formula	system	method	remark	result
Sr substituting for Al at the 180° domain wall on (10-10) in wurtzite AlN	inversion domain boundary of zigzag IDB* type, charge state -1, wall area per defect 93 Å²	PBEsol on r2SCAN+rVV10 geometries	not checked against measurements; a deeper place may be missing; uncorrected for its images' field, which can attract the wall	energy of attraction between the defect and the domain wall (negative if they repel) 0.082 eV
La substituting for Hf paired with an O vacancy at the 180° domain wall on (100) in polar orthorhombic (Pca2₁) Hf$_{0.5}$Zr$_{0.5}$O$_2$	one defect pair of net charge +1 per 51 Å² of wall, located at (0, 0, 0) and (0.25, -0.25, -0.25) of the non-polar parent cell, 3-coordinate oxygen site, cation species alternating plane by plane along c, tetragonal pattern conserved, polar layers in registry	r2SCAN+rVV10	not checked against measurements; the wall slides freely from some places; the fixed cell favours places midway through a step; the wall is held partway through a step, so it depends on the defects' spacing; uncorrected for its images' field, which can attract the wall	energy of attraction between the defect and the domain wall (negative if they repel) 0.359 eV
B substituting for Al at the 180° domain wall on (11-20) in wurtzite AlN	inversion boundary with armchair structure, defects carrying charge 0, one in each 107 Å² of the wall plane	PBEsol on r2SCAN+rVV10 geometries	not checked against measurements	energy of attraction between the defect and the domain wall (negative if they repel) 0.194 eV; absolute domain-to-domain energy difference of the defect 0.001 eV
O vacancy at the 180° domain wall on (100) in polar orthorhombic (Pca2₁) HfO$_2$	no sign change of the tetragonal X$_2$⁻ mode, polar layers in register, net charge 0, defect at fractional position (0.25, 0.25, 0.25) of the nonpolar parent, O site with CN = 4, wall area 51 Å² per defect	LDA on r2SCAN+rVV10 geometries	not checked against measurements; the fixed cell favours places midway through a step	energy of attraction between the defect and the domain wall (negative if they repel) 0.040 eV
Ta in place of Hf at the 180° domain wall on (010) in polar orthorhombic (Pca21) Hf0.5Zr0.5O2	with the tetragonal pattern reversed and the polar layers in register, which is locally Pbca, cations ordered in planes that alternate along c, charge +1, defect at (0, 0, 0) of the non-polar parent's cell, one defect per 53 Å² of wall	r2SCAN on r2SCAN+rVV10 geometries	not checked against measurements; uncorrected for its images' field, which can attract the wall	energy of attraction between the defect and the domain wall (negative if they repel) -0.005 eV; absolute domain-to-domain energy difference of the defect 0.001 eV
Sc substituting for Al paired with O substituting for N at the 180° domain wall on (11-20) in wurtzite AlN	armchair polarity inversion boundary, defect pair with q = +1 at (0.333, 0.667, 0) and (-0.333, 0.333, 0) in nonpolar parent coordinates, areal pair density 1/(107 Å²)	HSE06 on r2SCAN+rVV10 geometries	not checked against measurements; uncorrected for its images' field, which can attract the wall	energy of attraction between the defect and the domain wall (negative if they repel) 0.156 eV; absolute domain-to-domain energy difference of the defect 0.000 eV
Mn substituting for Ti at the head-to-tail 90° (101) domain wall in tetragonal PbTiO$_3$	net defect charge 0, site x = 0.5, y = 0.5, z = 0.5 in the nonpolar parent's cell, 89 Å² of domain boundary per defect	PBEsol on r2SCAN+rVV10 geometries	not checked against measurements	energy of attraction between the defect and the domain wall (negative if they repel) 0.075 eV; absolute domain-to-domain energy difference of the defect 0.002 eV
Sc in place of Al paired with a vacancy of N at the 180° domain wall on (10-10) in wurtzite AlN	the zigzag inversion boundary IDB*, charge +1, defect at (0.333, 0.667, 0) and (0.333, 0.667, -0.5) of the non-polar parent's cell, one defect per 93 Å² of wall	LDA on r2SCAN+rVV10 geometries	not checked against measurements; uncorrected for its images' field, which can attract the wall	energy of attraction between the defect and the domain wall (negative if they repel) 0.281 eV; absolute domain-to-domain energy difference of the defect 0.195 eV
Al substituting for Hf paired with an O vacancy at the 180° domain wall on (010) in polar orthorhombic (Pca2₁) HfO$_2$	Pbca-like wall with tetragonal mode reversed and polar layers in registry, q = +1, defect pair at (0, 0, 0) and (-0.25, -0.25, 0.25) in the nonpolar parent cell, 3-fold coordinated O site, one pair per 53 Å² of wall	r2SCAN on r2SCAN+rVV10 geometries	not checked against measurements; the wall slides freely from some places; uncorrected for its images' field, which can attract the wall	energy of attraction between the defect and the domain wall (negative if they repel) -0.026 eV
Fe_Ti–V_O at the 180° (100) DW in t-BaTiO$_3$	with a and b clamped to SrTiO3, charge +1, defect at (0.5, 0.5, 0.5) and (0.5, 0.5, 0) of the non-polar parent's cell, one defect per 65 Å² of wall	PBEsol on r2SCAN+rVV10 geometries	not checked against measurements; the defect partly reverses its neighbours; uncorrected for its images' field, which can attract the wall	energy of attraction between the defect and the domain wall (negative if they repel) 0.029 eV; absolute domain-to-domain energy difference of the defect 0.023 eV
Cd substituting for Al at the 180° domain wall on (10-10) in wurtzite AlN	inversion domain boundary of zigzag IDB* type, charge state -1, wall area per defect 93 Å²	HSE06 on r2SCAN+rVV10 geometries	not checked against measurements; uncorrected for its images' field, which can attract the wall	energy of attraction between the defect and the domain wall (negative if they repel) 0.046 eV; absolute domain-to-domain energy difference of the defect 0.000 eV
proton bound to O at the 180° domain wall on (100) in tetragonal BaTiO3	under SrTiO$_3$ epitaxial constraint on a and b, charge state +1, defect at (0, 0.5, 0.5) in paraelectric-cell coordinates, wall area per defect 65 Å²	r2SCAN on r2SCAN+rVV10 geometries	not checked against measurements; uncorrected for its images' field, which can attract the wall	energy of attraction between the defect and the domain wall (negative if they repel) 0.012 eV; absolute domain-to-domain energy difference of the defect 0.000 eV